First-principles data

Zr2Nb3Fe (R-3m, no. 166), Ru_Fe, 1 of 4 replaced
functional: mBEEF
remark: doubtful: it includes the strain energy of another functional's geometry
energy of substitution: -1.3 eV

CaPtGa5 (P4/mmm, no. 123), Zn_Ga (12-fold site), 1 of 20 replaced
functional: PET-OMAD-S (machine-learned potential)
energy of substitution: 0.3 eV

1T-VSe2 (P-3m1, no. 164), Bi_Se, 1 of 18 replaced
functional: r2SCAN+D3(BJ)-ATM
remark: doubtful: it includes the strain energy of another functional's geometry
energy of substitution: 1.1 eV

Rh2NiZn4 (I4/mmm, no. 139), Al_Zn, 1 of 16 replaced
functional: DFT (PBEsol)
energy of substitution: -1.0 eV

β-GaS (P63/mmc), Bi substituting for S, 1 in 16
functional: PET-OMat-S+D3(BJ) (machine-learned potential)
energy of substitution: 2.8 eV

La2Au (Pnma), Ni substituting for Au, 1 in 8
functional: r2SCAN+rVV10
energy of substitution: 1.3 eV

YRhAuAg (Pmmm, no. 47), Hg_Au, 1 of 8 replaced
functional: r2SCAN+SOC
energy of substitution: 0.9 eV

Mg6Ga5N (R-3c, no. 167), Si_Ga (10-fold site), 1 of 10 replaced
functional: SOGGA
remark: doubtful: it includes the strain energy of another functional's geometry
energy of substitution: 0.5 eV

BaSrPtO3 (C2/m), P substituting for O (site 2 of 3), 1 in 18
functional: r2SCAN+D3(BJ)-ATM
energy of substitution: 4.8 eV

LaY3O6 (R3, no. 146), Hf_La, 1 of 4 replaced
functional: r2SCAN-L
remark: doubtful: it includes the strain energy of another functional's geometry
energy of substitution: 1.9 eV

Cr3Ge (Pm-3n, no. 223), Sn_Ge, 1 of 8 replaced
functional: DFT (PBEsol)
energy of substitution: 1.7 eV

Zn6SeTe5 (Cm, no. 8), Au_Zn (site 3 of 6), 1 of 18 replaced
functional: hybrid DFT (HSE06)
remark: doubtful: it includes the strain energy of another functional's geometry
energy of substitution: 2.1 eV

Mg2CdTe3 (Cc, no. 9), P_Te (site 1 of 3), 1 of 18 replaced
functional: DFT (r2SCAN)
energy of substitution: 2.2 eV

open-framework Si (Si24), Re_Si (site 2 of 3), 1 of 36 replaced
functional: MS-B86bl
remark: doubtful: it includes the strain energy of another functional's geometry
energy of substitution: 3.8 eV

parkerite-type Ni3Bi2Se2, Pt_Ni (site 1 of 3), 1 of 12 replaced
functional: DFT (r2SCAN)
energy of substitution: -0.2 eV

Mn2Co21B6 (Fm-3m, no. 225), Al_B, 1 of 6 replaced
functional: PET-OMat-S (machine-learned potential)
energy of substitution: 2.3 eV

ZnSiO3 ilmenite, Na_Zn, 1 of 8 replaced
functional: DFT (r2SCAN)
energy of substitution: 1.8 eV

PdNiIn4 (Fmmm, no. 69), Pb_In, 1 of 16 replaced
functional: DFT (r2SCAN)
energy of substitution: 0.5 eV

NiAlGe (F-43m), Pd substituting for Ni, 1 in 8
functional: DFT (PBEsol)
energy of substitution: -0.1 eV

GaN, Sb_Ga, 1 of 18 replaced
functional: PET-OMat-S (machine-learned potential)
energy of substitution: 4.2 eV

stannite Cu2CdSnTe4, Zn_Cd, 1 of 4 replaced
functional: hybrid DFT (HSE06)
remark: doubtful: it includes the strain energy of another functional's geometry
energy of substitution: 0.0 eV

Ti3Zn3N (Fd-3m), Mo substituting for Ti, 1 in 12
functional: DFT (LDA)
remark: doubtful: it includes the strain energy of another functional's geometry
energy of substitution: 0.8 eV

Mn2Ni9Sb (P4/mmm, no. 123), Pb_Sb, 1 of 4 replaced
functional: DFT (PBEsol)
energy of substitution: 1.3 eV

Zn3V2O8 (Cmce, no. 64), Fe_V, 1 of 4 replaced
functional: DFT (r2SCAN)
energy of substitution: 6.0 eV

MnFeAl2 (I-4m2, no. 119), Zn_Al (site 2 of 2), 1 of 18 replaced
functional: PET-OMat-S (machine-learned potential)
energy of substitution: 0.6 eV

BaPdSiGe2 (I4mm), Sn substituting for Ge, 1 in 10
functional: DFT (r2SCAN)
energy of substitution: 0.1 eV

Ca2VN3 (Cmc21), Mo substituting for V, 1 in 6
functional: MACE-MPA-0 (machine-learned potential)
energy of substitution: 1.3 eV

GdAlO3 perovskite, Sn_Al, 1 of 8 replaced
functional: DFT (r2SCAN)
remark: doubtful: it includes the strain energy of another functional's geometry
energy of substitution: 7.7 eV

NiAu7 (Fm-3m, no. 225), Pt_Au (next to 10 Au and 2 Ni), 1 of 28 replaced
functional: r2SCAN-L
remark: doubtful: it includes the strain energy of another functional's geometry
energy of substitution: 0.0 eV

In5AlSb6 (P3m1), S substituting for Sb (site 4 of 6), 1 in 18
functional: DFT (PBEsol)
remark: doubtful
energy of substitution: -0.1 eV

TiNiP (Pnma, no. 62), Al_Ni, 1 of 8 replaced
functional: DFT (PBEsol)
energy of substitution: 1.6 eV

Ta2Si (I4/mcm, no. 140), Fe_Si, 1 of 8 replaced
functional: LAK
remark: doubtful: it includes the strain energy of another functional's geometry
energy of substitution: 1.6 eV